At the RPBE on r2SCAN geometries level, vacancy-mediated Re diffusion in molybdenum monocarbide (MoC) (#187) (occupying the Mo lattice site, associated with a missing Mo atom) (remark: not checked against measurements; a structure wasn't relaxed in its final electronic state) shows a solute–vacancy binding energy (positive = attractive) of 0.07 eV. According to DFT (PBEsol), interstitial B in a stack of amorphous Al2O3 between TiN(001) electrodes with 5.2 more O per nm² (2.5 Å from the electrode's outer plane at interface 1, 8.6×10¹³ per cm²) (remark: one site in one model) has a defect-to-electrode electron transfer (Bader charge analysis) of 0.96 and an atoms-in-molecules (AIM) net charge on the boron atom of 2.35 e. At the rev-vdW-DF2 with HSE06 band edges level, interstitial B in MgZn3Se4 (P-43m) (an ordered alloy, with the pure elements as reservoirs) (remark: a lower state may be missing; not checked against measurements) shows a midgap formation energy of 3.58 eV and an energetically most favorable charge state, Fermi level halfway between VBM and CBM of 1 e. According to r2SCAN+rVV10, the etch step (*Ge)2Ge(OH)2 + HF(g) → (*Ge)GeF(OH)2 + *GeH (HF breaking the Ge-Ge back bond; once the site has reacted with 1 H2O) on (111)-oriented germanium in which every top surface atom carries one H atom (cell area 1.25 nm²) (remark: not checked against measurements) has an E_ads of the reactant (negative if bound) of -0.62 eV, an energy of the product state with respect to the non-interacting reactants of -0.13 eV and an energy change on forming the product from the separated reactants at the most favourable site identified of -0.18 eV. At the r2SCAN meta-GGA level, an In atom (bonded to 5 O; to 6 O without the defect; 2.58 Å from the defect) at an O vacancy (charge 0; the missing O was bonded to 4 In; nearest metals In at 1.9 Å, In at 2.3 Å, In at 2.6 Å, In at 2.6 Å and In at 2.8 Å) in amorphous oxide with a metal composition of In:Ga:Zn = 3:1:1 (remark: such values missed their lab check, which had only other elements; a learned potential made the glass; it may ionize in a larger cell) shows a C_Q(¹¹⁵In) of -257 MHz and an asymmetry parameter η of the electric field gradient tensor of 0.63. At the PBEsol ΔSCF on r2SCAN+rVV10 geometries level, an N atom (bonded to C and W) of intact adsorbed W(NtBu)2(NMe2)2 on bare C54-TiSi2(001) (coverage 0.64 per nm²) (remark: not checked against measurements; the thin slab distorts; the surface is metastable, as it has a lower form; partly dissociated, with a bond stretched by over 18%; a bond of the surface opens) shows a core-level N 1s binding-energy shift (relative to N bonded to C and W in gaseous W(NtBu)2(NMe2)2, after adding the adsorbate-free surface's work function) of -1.59 eV. According to r2SCAN+rVV10 with HSE06 band edges, Rh_Al in ordered In0.75Al0.25As (#215) (chemically ordered alloy) (remark: spin-orbit coupling matters here, and is left out; less sure for a partly filled d or f shell) has a (0/+) donor level above the valence band of 0.54 eV, a (0/+) donor level below the conduction band of 0.50 eV, a (−/0) acceptor level above the valence band of 0.81 eV and a (−/0) acceptor level below the conduction band of 0.23 eV. According to rev-vdW-DF2//r2SCAN+rVV10, CH4 adsorbed on bare InAs(110) (coverage 0.64 per nm², intact) (remark: the same calculation in r2SCAN+rVV10 missed its lab check) has a ΔE_ads (negative means binding) of -0.15 eV.